Computed values

Calculations on Ir (fcc) sigma-9 (221)[1-10] symmetric tilt boundary containing P (one solute atom per 0.89 nm²) with DFT-r2SCAN (remark: only its sign was checked against measurements) yield a Rice-Wang change in cleavage work per impurity atom (negative when embrittling), impurity at its minimum-energy site on either cleaved surface of -1.53 eV and an areal change in separation energy caused by the solute, for the most favorable site on either fracture surface of -0.28 J m-2.
Calculations on Al at the Σ11 (332)[1-10] symmetric tilt grain boundary of fcc Cu (one solute atom per 1.20 nm²) with DFT-r2SCAN (remark: only its sign was checked against measurements) yield a Rice-Wang embrittlement energy per solute atom, signed negative for embrittlers and positive for cohesion enhancers, solute not redistributed after cleavage of -0.04 eV and a ΔW_sep (solute at its as-cleaved surface site) of -0.01 J m-2.
Calculations on interstitial H at the coincidence interface of C54 TiSi2(001) with Ti-terminated TiN(111) (one solute atom per 1.38 nm², matched at 7:19 surface cells, rotated by 4.2°, TiN strained by -3.1% and -3.6%, with a the shortest axis and c the longest) with RPBE (remark: the same calculation in r2SCAN missed its lab check; an idealized interface, with no sites tried inside the TiN; the host has moments that may be an artifact; the interface was relaxed in a higher electronic state; the conductor would break within itself first) yield a Rice-Wang ΔW_sep per solute, solute retained on the cleaved TiSi₂ surface (< 0 embrittling) of 0.21 eV.
With RPBE, we obtain for C interstitial at the coincidence-site-lattice interface between tetragonal MoSi₂(110) and Ti-terminated TiN(111) (one solute atom per 0.71 nm², matched at 4:9 surface cells, rotated by 0.1°, TiN strained by 0.9% and 0.6%) (remark: the same calculation in r2SCAN missed its lab check; an idealized interface, with no sites tried inside the TiN; the conductor would break within itself first) a Rice-Wang ΔW_sep per solute, solute retained on the cleaved MoSi₂ surface (< 0 embrittling) of -0.56 eV.
With RPBE, we obtain for Ta at the Mo(110)/N-terminated wurtzite AlN(000-1) coincidence interface (one solute atom per 0.84 nm², matched at 6:5 surface cells, rotated by 19.5°, AlN strained by 1.4% and -0.6%) (remark: the same calculation in r2SCAN missed its lab check; an idealized interface, with no sites tried inside the AlN; includes a transfer of charge that parted faces wouldn't have) a Rice-Wang ΔW_sep per solute, solute retained on the cleaved AlN surface (< 0 embrittling) of -3.42 eV.
With DFT-PBEsol, we obtain for C at a Σ = 11 (113)[1-10] symmetric tilt GB in body-centred cubic Mo (one solute atom per 0.99 nm²) (remark: only its sign in r2SCAN was checked against measurements) a Rice-Wang embrittlement energy per solute atom, signed negative for embrittlers and positive for cohesion enhancers, solute not redistributed after cleavage of 0.93 eV.
With DFT-PBEsol, we obtain for interstitial C at the Σ5 (310)[001] STGB in L1_2-ordered Al₃Sc (one solute atom per 1.06 nm²) (remark: not checked against measurements) a Rice-Wang change in cleavage work per impurity atom (negative when embrittling), impurity at its minimum-energy site on either cleaved surface of 0.04 eV.
Calculations on N at the coincidence interface of Ir(111) with Ti-terminated TiN(111) (one solute atom per 1.02 nm², matched at 16:13 surface cells, rotated by 13.9°, TiN strained by 0.8% and 0.8%) with DFT-r2SCAN (remark: this method missed its lab check; an idealized interface, with no sites tried inside the TiN; the conductor would break within itself first) yield an effect of solute on work of separation, per solute atom, Rice-Wang (positive = cohesion-enhancing, negative = embrittling), Ir-side fracture surface carrying the solute of -0.52 eV and a solute-induced change in work of separation, with the solute on the Ir side after fracture of -0.08 J m-2.